[ωB97X-D3(BJ)] gaseous Ru(tBu-dad)⁺, doublet, cation of: (1,4-di-tert-butyl-1,4-diazabutadiene)ruthenium: shortest central atom–ligand distance d(Ru–N) = 1.927 angstrom, longest Ru–N distance from the central atom to a ligand = 1.938 angstrom, N–Ru–N valence angle = 80 °
[PBE0-D3(BJ)] gaseous Ru(nacnac)3, nacnac: N,N'-dimethyl-2,4-pentanediiminato: shortest Ru–N bond distance between the central atom and a ligand = 2.042 angstrom, maximum centre–ligand Ru–N bond distance = 2.120 angstrom, IAO partial charge of the central Ru atom = 0.99 e, Bader charge of the central Ru atom = 1.41 e